With r2SCAN, we obtain for the (102) Sb2 Zr1 surface (Pnma) a surface formation energy of 0.9 J m-2.
Calculations on the (131) surface of C54 TiSi2 (Fddd) with r2SCAN yield a surface formation energy of 1.8 J m-2.
Calculations on the (21-31) I6 K4 Sr1 surface (R-3c) with r²SCAN+rVV10 (remark: perhaps lowered by a distortion) yield a surface formation energy of 0.2 J m-2.
Calculations on the (001) Cu3 Nb2 O8 surface (P-1) with r²SCAN+U yield a surface formation energy of 0.8 J m-2.
Calculations on the (20-1) As3 Ge2 Sb1 Zn2 surface (C2) with r²SCAN+rVV10 (remark: may be polar) yield a surface formation energy of 0.9 J m-2.
With r²SCAN+rVV10, we obtain for the (100) Bi1 In3 Te3 surface (Cm) a surface formation energy of 0.4 J m-2.
With r2SCAN, we obtain for the (11-20) Bi6 O12 V1 surface (R-3) (remark: perhaps lowered by a distortion) a surface formation energy of 0.1 J m-2.
Calculations on the (-111) Ga3 In28 O48 Sc1 surface (P-1) with r2SCAN yield a surface formation energy of 1.0 J m-2.